Ti2ZnSi (110) surface (No. 47), 4.5 Å film; DFT (PBEsol); E_vac − E_F 4.60 eV
PdNiGeSi (100) surface (No. 31), 5.1 Å film; r2SCAN meta-GGA; E_vac − E_F 4.50 eV
RuNiAgAl2 (110) surface (No. 107), 4.2 Å film; DFT (PBEsol); E_vac − E_F 4.73 eV
epsilon-FeSi (001) surface (No. 198), 4.4 Å film; optB88-vdW (remark: doubtful); E_vac − E_F 4.89 eV
ordered Si1.5Ge0.5C (100) surface (No. 119), 8.1 Å film; DFT (PBE); E_vac − E_F 4.64 eV
Ti2GaAl (Pmmm), (110) surface, 4.6 Å film; DFT (PBEsol); E_vac − E_F 4.40 eV
Au2AgSn (11-20) surface (No. 187), 4.2 Å film; PBE+D3(BJ); E_vac − E_F 4.37 eV
RhGe (001) surface (No. 62), 13.0 Å film; vdW-DF-cx; E_vac − E_F 4.64 eV
AuAg2 (10-11) surface (No. 164), 12.0 Å film; DFT (PBEsol); E_vac − E_F 4.76 eV
AuCuSn2 (11-20) surface (No. 164), 6.5 Å film; DFT (PBE); E_vac − E_F 4.33 eV
IrInBi (110) surface (No. 216), 4.6 Å film; r2SCAN meta-GGA; E_vac − E_F 4.33 eV
ZrRu2 (P63/mmc), (10-10) surface, 8.9 Å film; DFT (PBEsol); E_vac − E_F 3.97 eV